Computed values

| Compound | Symmetry | Case | Method | Remark | Result |
|---|---|---|---|---|---|
| Cr23C6 | Fm-3m | Ga substituting for Cr (4-fold site), 1 in 23 | r²SCAN+rVV10 | - | N(E) within ~0.4 eV of EF 0.821 states/eV per atom |
| Sr2InAs2 | Cc | neutral As-on-In antisite, 30-atom cell | r²SCAN+SOC | - | N(E) within ~0.4 eV of EF 0.146 states/eV per atom |
| orthorhombic platinum aluminum oxide (PtAlO4) | Pmmm | - | r2SCAN | - | N(E) within ~0.4 eV of EF 0.497 states/eV per atom |
| tetragonal TaWCr2 intermetallic | P4/mmm | - | HSE06 | - | N(E) within ~0.4 eV of EF 0.522 states/eV per atom |
| L10 CoPt | P4/mmm | Sb substituting for Co, 1 in 16 | r²SCAN+rVV10 | doubtful: the cells may be in different spin or electronic states, so their differences needn't come from the stated change | N(E) within ~0.4 eV of EF 0.737 states/eV per atom; spin polarization near the Fermi level -61.75 % |
| trigonal V4Cr2Mn3 intermetallic | P-3m1 | neutral vanadium vacancy (Vac_V) (next to 3 Cr, 7 Mn and 4 V), 36-atom cell | HSEsol | - | N(E) within ~0.4 eV of EF 0.468 states/eV per atom |
| tetragonal lanthanum platinum palladium boride (La2Pt2Pd4B) | I4/mmm | - | r2SCAN | - | N(E) within ~0.4 eV of EF 0.336 states/eV per atom |
| orthorhombic La2Ir5Ni5 intermetallic | Pmmm | silver substitutional on iridium (AgIr) (next to 4 Ir and 4 Ni), 20% Ag | HSE06 | - | N(E) within ~0.4 eV of EF 0.619 states/eV per atom |
| monoclinic Pd3Ni7 intermetallic | C2/m | neutral palladium vacancy (VPd) (next to 10 Ni and 2 Pd), 30-atom cell | r2SCAN | - | N(E) within ~0.4 eV of EF 1.096 states/eV per atom; spin polarization near the Fermi level -74.22 %; largest local magnetic moment (spin contribution) 0.875 μ_B |
| tetragonal calcium bismuth arsenide (Ca2BiAs) | P4/mmm | tin substitutional on bismuth (SnBi), 1 in 8 | r2SCAN | - | N(E) within ~0.4 eV of EF 0.386 states/eV per atom |
| MoTaS4 | P-6m2 | - | rev-vdW-DF2 | - | N(E) within ~0.4 eV of EF 0.349 states/eV per atom |
| tetragonal scandium rhodium platinum boride (Sc2Rh4Pt2B) | I4/mmm | neutral antisite rhodium on the platinum sublattice (RhPt), 36-atom cell | SOGGA | - | N(E) within ~0.4 eV of EF 0.650 states/eV per atom |
| Cu3AsS4 | Pmn21 | Au substituting for As, 1 in 4 | PBEsol | - | N(E) within ~0.4 eV of EF 0.397 states/eV per atom |
| hexagonal titanium selenide (Ti3Se4) | P63/m | molybdenum substitutional on titanium (MoTi), 1 in 12 | r²SCAN+SOC | doubtful: the average over energy may be far from the value at the Fermi level itself, and can even change the other way | N(E) within ~0.4 eV of EF 0.594 states/eV per atom |
| full-Heusler Co2MnGa | - | silicon substitutional on manganese (SiMn), 1 in 8 | r2SCAN | - | N(E) within ~0.4 eV of EF 0.740 states/eV per atom; spin polarization near the Fermi level 6.08 %; net μ_spin per cell 33.14 μ_B; largest local magnetic moment (spin contribution) 3.172 μ_B |
| trigonal Hf5TaC4N2 | P-3m1 | - | HSE06 | - | N(E) within ~0.4 eV of EF 0.155 states/eV per atom |
| tetragonal Mn4Co5Ni intermetallic | P4/mmm | - | BEEF-vdW | - | N(E) within ~0.4 eV of EF 1.083 states/eV per atom; spin polarization near the Fermi level 11.87 %; largest local magnetic moment (spin contribution) 3.026 μ_B |
| Ti3TaRu4 | P4/mmm | neutral Ta vacancy, 32-atom cell | r²SCAN+D3(BJ)+SOC | - | N(E) within ~0.4 eV of EF 0.258 states/eV per atom |
| trigonal TaW3S5Se3 | P3m1 | neutral tungsten vacancy (VW) (site 1 of 3), 36-atom cell | SOGGA | - | N(E) within ~0.4 eV of EF 0.357 states/eV per atom |
| cubic NbWMo2 intermetallic | Fm-3m | neutral antisite molybdenum on the tungsten sublattice (MoW), 32-atom cell | HSE06 | - | N(E) within ~0.4 eV of EF 0.391 states/eV per atom |
| hexagonal MgRh6SiAs3 | P-6m2 | neutral arsenic vacancy (VAs), 33-atom cell | r2SCAN | - | N(E) within ~0.4 eV of EF 0.462 states/eV per atom |
| cubic strontium titanium ruthenium oxide (Sr2TiRuO6) | Fm-3m | neutral antisite titanium on the strontium sublattice (TiSr), 40-atom cell | r²SCAN+D3(BJ)-ATM | - | N(E) within ~0.4 eV of EF 0.205 states/eV per atom; spin polarization near the Fermi level -91.24 %; net μ_spin per cell 6 μ_B; largest local magnetic moment (spin contribution) 1.188 μ_B |
| tetragonal cesium rubidium osmium oxide (CsRb2OsO4) | I-4m2 | rhodium substitutional on osmium (RhOs), 1 in 4 | HSE06 | doubtful: the cells may differ in a second way, such as a distortion that only some of them made, so their differences needn't come from the stated change | N(E) within ~0.4 eV of EF 0.009 states/eV per atom |
| trigonal hafnium zirconium nickel antimonide (Hf3Zr3NiSb2) | P31m | - | r²SCAN+SOC | - | N(E) within ~0.4 eV of EF 0.658 states/eV per atom |